Simulation summary

- Co3AgCu3 [#107]: r2SCAN net magnetization 0.8 Bohr magnetons per atom
- HfMnCoPt [#47], (001)-plane biaxial strain: +1%: r2SCAN net magnetization 1.0 Bohr magnetons per atom
- TlCrO2Cl2 [#25], alternating spin-up and spin-down (100) planes: r²SCAN+rVV10 net magnetization 0.0 Bohr magnetons per atom
- ZrRuCoGa [#111]: WC net magnetization 0.0 Bohr magnetons per atom
- MnNiV2O7 [C2]: r2SCAN (remark: not the ground state) net magnetization 0.6 Bohr magnetons per atom
- MnRhNi6 [Fmmm]: PBEsol net magnetization 0.9 Bohr magnetons per atom
- UCu2 [#63]: optPBE-vdW (remark: doubtful: the cell isn't fully relaxed) net magnetization 0.0 Bohr magnetons per atom
- Fe5Co3NiPd [#8], under uniaxial strain of +1.5% in the [010] direction, other dimensions fixed: PBEsol net magnetization 2.0 Bohr magnetons per atom
- Sc2FeVO6 [R3], -2.4% biaxial strain in the (0001) plane, other dimensions held: HSE06 net magnetization 0.7 Bohr magnetons per atom
- ScCo2TaO6 [#146]: r2SCAN (remark: doubtful: the cells may be in different spin or electronic states, so their differences needn't come from the stated change) net magnetization 0.2 Bohr magnetons per atom
- C4H10Br2CuN10 [#2]: rVV10 net magnetization 0.0 Bohr magnetons per atom
- CrPt5P [#123], alternating spin-up and spin-down (110) planes: r2SCAN net magnetization 0.0 Bohr magnetons per atom
- Tl2MnSiS4 [#121], in the unit cell of Tl2MnSiSe4: r²SCAN+rVV10 net magnetization 0.0 Bohr magnetons per atom
- LuMn2Sn2 [#139]: PBEsol+U (remark: not the ground state) net magnetization 0.0 Bohr magnetons per atom
- Hf2FeN [#166]: LDA net magnetization 0.2 Bohr magnetons per atom
- Ni2CoPb [#216]: PBEsol (remark: doubtful) net magnetization 0.2 Bohr magnetons per atom